First-principles data

[r²SCAN+rVV10] P-3m1 Rb2PtC2(10-10) with a R-3c Ga2O3(01-12) overlayer: ideal work of separation (W_sep) = 0.370 J m⁻², minimum atom–atom distance between film and substrate = 2.86 Å, interface dipole potential step ΔV = 1.48 eV
[r²SCAN+rVV10] P-3m1 Mg3Nb6O11(11-20) with an I-42d CuGaS2(110) overlayer: ideal work of separation (W_sep) = 1.17 J m⁻², minimum atom–atom distance between film and substrate = 1.89 Å, interface dipole potential step ΔV = 1.61 eV
[r²SCAN+rVV10] Fd-3m Ge(110) with a Pm-3m BaZrO3(110) overlayer, coincidence cell 2: ideal work of separation (W_sep) = 1.30 J m⁻², minimum atom–atom distance between film and substrate = 1.89 Å, interface dipole potential step ΔV = -1.03 eV
[r²SCAN+rVV10] Fm-3m Ag(100) on Fm-3m NdN(100) (remark: this method failed a lab check: work of separation): ideal work of separation (W_sep) = 1.14 J m⁻²
[r²SCAN+rVV10] Pnnm RuSb2(010) with a P4/nmm BaHBr(101) overlayer: ideal work of separation (W_sep) = 0.543 J m⁻², minimum atom–atom distance between film and substrate = 1.81 Å, interface dipole potential step ΔV = -0.904 eV
[r²SCAN+rVV10] R-3 CrBr3(0001) with a P6_3/mmc InGaO3(0001) overlayer: ideal work of separation (W_sep) = 0.206 J m⁻², minimum atom–atom distance between film and substrate = 3.20 Å, interface dipole potential step ΔV = 0.149 eV
[r²SCAN+rVV10] F-43m LiAlGe(110) with a F-43m InP(110) overlayer: ideal work of separation (W_sep) = 1.86 J m⁻², minimum atom–atom distance between film and substrate = 2.42 Å, interface dipole potential step ΔV = 0.473 eV
[r²SCAN+rVV10] I-42d CuGaTe2(110) with a Fm-3m BaF2(110) overlayer: ideal work of separation (W_sep) = 0.548 J m⁻², minimum atom–atom distance between film and substrate = 1.90 Å, interface dipole potential step ΔV = -2.05 eV
[r²SCAN+rVV10] F-43m AlP(110) on I41/amd HfSiO4(101): ideal work of separation (W_sep) = 0.987 J m⁻², minimum atom–atom distance between film and substrate = 1.78 Å, interface dipole potential step ΔV = 2.17 eV
[r²SCAN+rVV10] P6_3mc BeO(11-20) with a R-3 Y6WO12(10-11) overlayer: ideal work of separation (W_sep) = 1.48 J m⁻², minimum atom–atom distance between film and substrate = 1.62 Å, interface dipole potential step ΔV = -0.742 eV
[r²SCAN+rVV10] Pt(001) on ZrO2(001) (tetragonal zirconia structure) (remark: this method failed a lab check: a work of adhesion's change between two substrates): separation work = 1.32 J m⁻², metal–substrate work of adhesion W_a (not exceeding 2σ_metal) = 1.32 J m⁻², Young contact angle θ_Y = 118 °
[r²SCAN+rVV10] F-43m ZnSe(110) with a R-3 CaSnF6(01-12) overlayer: ideal work of separation (W_sep) = 0.419 J m⁻², minimum atom–atom distance between film and substrate = 2.12 Å, interface dipole potential step ΔV = -0.815 eV
[r²SCAN+rVV10] Fm-3m Au(100) with a P-3m1 Co2AlSi2(01-11) overlayer, coincidence cell 3: ideal work of separation (W_sep) = 2.60 J m⁻², minimum atom–atom distance between film and substrate = 2.36 Å, V_CPD = -0.446 eV
[r²SCAN+rVV10] R-3m Sb2Te3(0001) with a P-3m1 PtSe2(0001) overlayer (remark: this method failed a lab check: work of separation): ideal work of separation (W_sep) = 0.274 J m⁻²
[r²SCAN+rVV10] I-42d CuGaSe2(110) with an Immm Na2PtO2(001) overlayer: ideal work of separation (W_sep) = 0.347 J m⁻², minimum atom–atom distance between film and substrate = 2.92 Å, interface dipole potential step ΔV = -1.22 eV
[r²SCAN+rVV10] CuPd(110) on Ga2O3(010) (β-gallia structure) (remark: this method failed a lab check: a work of adhesion's change between two substrates): separation work = 1.93 J m⁻², metal–substrate work of adhesion W_a (not exceeding 2σ_metal) = 1.93 J m⁻², Young contact angle θ_Y = 90.6 °